CaIr2P2 [P3221], (10-10) surface, ending in half a plane of P over P and Ir
functional: DFT (r2SCAN)
work function Φ: 4.92 eV

hexagonal Bi3Sc5S(11-22) surface [P63/mcm], Bi termination above 2 Sc
functional: DFT (r2SCAN)
work function Φ: 3.53 eV

CaZn2Al2 [I4/mmm], (101) surface, ending in Ca over Al
functional: DFT (r2SCAN)
work function Φ: 2.65 eV

tetragonal AgIrY2C(110) surface [P4/mmm], a half-occupied layer of Y termination above IrAgC
functional: DFT (r2SCAN)
work function Φ: 2.83 eV

tetragonal BeGeSb2(110) surface [I-42d], Sb termination above BeGe
functional: r2SCAN+rVV10
work function Φ: 4.79 eV

orthorhombic ordered Sr1.5Ca1.5Au2(001) surface [Amm2], Sr termination above Sr2Au2
functional: DFT (r2SCAN)
work function Φ: 2.63 eV

tetragonal PdZr2Sb3(001) surface [P-4m2], Sb termination above Zr
functional: DFT (r2SCAN)
work function Φ: 4.86 eV

cubic Co3V(100) surface [Pm-3m], 2 Co termination above VCo
functional: DFT (r2SCAN)
work function Φ: 4.38 eV

tetragonal FeBi2O6(001) surface [P42/mnm], a half-occupied layer of FeO2 termination above BiO2
functional: DFT (r2SCAN)
work function Φ: 6.27 eV

orthorhombic ZrSc2N(011) surface [Immm], Sc termination above N
functional: DFT (r2SCAN)
work function Φ: 3.13 eV

A15 Nb3Si [Pm-3n], (100) surface, ending in Nb over Nb2Si
functional: DFT (r2SCAN)
work function Φ: 3.59 eV

tetragonal Al2Tm3(001) surface [P42/mnm], 2 Tm termination above Al
functional: DFT (r2SCAN)
work function Φ: 2.95 eV